Simulation summary

## Sr4ZnN (C2/m)
r2SCAN+rVV10 results
total DOS at the Fermi energy: 0.45 per eV per atom
unenhanced Sommerfeld coefficient γ: 6.42 mJ/(mol K²)

## La4Mg3Fe (No. 123)
r²SCAN results
total DOS at the Fermi energy: 0.82 per eV per atom
unenhanced Sommerfeld coefficient γ: 15.44 mJ/(mol K²)

## NaCuPtO4 (C2/m)
r2SCAN+U results
total DOS at the Fermi energy: 0.23 per eV per atom
unenhanced Sommerfeld coefficient γ: 3.85 mJ/(mol K²)
N(E_F) with SOC: 0.25 per eV per atom

## Y2P (No. 166)
r2SCAN+rVV10 results
total DOS at the Fermi energy: 0.55 per eV per atom
unenhanced Sommerfeld coefficient γ: 3.90 mJ/(mol K²)

## Ba12Ag6Al (No. 204)
r²SCAN results
total DOS at the Fermi energy: 0.71 per eV per atom
unenhanced Sommerfeld coefficient γ: 31.7 mJ/(mol K²)

## BaCa2Cu (No. 123)
r²SCAN results
total DOS at the Fermi energy: 0.52 per eV per atom
unenhanced Sommerfeld coefficient γ: 4.92 mJ/(mol K²)

## Sr6Ag2O (No. 14)
r²SCAN results
total DOS at the Fermi energy: 0.55 per eV per atom
unenhanced Sommerfeld coefficient γ: 11.79 mJ/(mol K²)

## LaCo5 (No. 65)
r²SCAN results
total DOS at the Fermi energy: 0.70 per eV per atom
unenhanced Sommerfeld coefficient γ: 9.90 mJ/(mol K²)

## Ba6RhP (No. 148)
r²SCAN results
total DOS at the Fermi energy: 0.52 per eV per atom
unenhanced Sommerfeld coefficient γ: 9.76 mJ/(mol K²)

## C6ON2S4F (No. 36)
r2SCAN+rVV10 results
total DOS at the Fermi energy: 0.15 per eV per atom
unenhanced Sommerfeld coefficient γ: 5.0 mJ/(mol K²)

## BaSr4Ca2 (No. 12)
r²SCAN results
total DOS at the Fermi energy: 0.48 per eV per atom
unenhanced Sommerfeld coefficient γ: 7.84 mJ/(mol K²)

## Ba2SrIn (No. 123)
r²SCAN results
total DOS at the Fermi energy: 0.68 per eV per atom
unenhanced Sommerfeld coefficient γ: 6.40 mJ/(mol K²)

## Ba12PtAg6 (R-3)
r²SCAN results
total DOS at the Fermi energy: 0.67 per eV per atom
unenhanced Sommerfeld coefficient γ: 29.8 mJ/(mol K²)

## Hf2FeCoIr2In2 (No. 115)
r²SCAN results
total DOS at the Fermi energy: 0.30 per eV per atom
unenhanced Sommerfeld coefficient γ: 5.68 mJ/(mol K²)
SOC-corrected formation energy: -0.500 eV/atom

## Sr2Ga (No. 139)
r2SCAN+rVV10 results
total DOS at the Fermi energy: 0.43 per eV per atom
unenhanced Sommerfeld coefficient γ: 3.06 mJ/(mol K²)

## Sr8Ag2Si (Cm)
r²SCAN results
total DOS at the Fermi energy: 0.52 per eV per atom
unenhanced Sommerfeld coefficient γ: 13.5 mJ/(mol K²)

## Y3Fe2CoNi6 (No. 166)
r²SCAN results
total DOS at the Fermi energy: 0.58 per eV per atom
unenhanced Sommerfeld coefficient γ: 16.3 mJ/(mol K²)

## Y4PtAuSe2 (No. 10)
r2SCAN+rVV10 results
total DOS at the Fermi energy: 0.38 per eV per atom
unenhanced Sommerfeld coefficient γ: 7.12 mJ/(mol K²)